Computed values

trigonal Ta$_{2}$C (space group P$\bar{3}$m1), Cl bound to the Ta vacancy, Cl next to 3 Ta and 3 C | r2SCAN (remark: not checked against measurements; the lowest interstitial has a host atom off its site, which may take a high barrier to reach; in the undisturbed crystal it would dissolve less, bind to vacancies more strongly and perhaps move faster) | binding energy of interstitial Cl to the vacancy (positive if they attract, without zero-point energy) 5.97 eV | binding energy of interstitial Cl to the vacancy (positive if they attract, with zero-point energy) 5.99 eV